Al3 Ga1 Sc12 (P4/mmm), neutral vacant aluminum site (site 2 of 2), 32-atom cell; optPBE-vdW; density of states within about 0.4 eV of the Fermi level: 1.491 states/eV per atom
Ca2 In9 La1 (P4/mmm), cadmium substituting for indium (site 4 of 4), 1 in 18; HSE06 hybrid DFT (remark: doubtful: it includes the strain energy of another functional's geometry); substitution energy: 0.17 eV
Hf3Ni2Si2Ge2 (Cm); PET-OMat-S (machine-learned potential); formation energy: -0.65 eV per atom
Co2 Ni5 Pd7 (P3m1), silver substituting for nickel (site 5 of 5), 20% Ag; HISS (remark: doubtful: the cell isn't fully relaxed); density of states within about 0.4 eV of the Fermi level: 0.409 states/eV per atom; spin polarisation near the Fermi level: -43.91 %; net spin moment of the cell: 10.48 μB; largest spin moment on one atom: 1.962 μB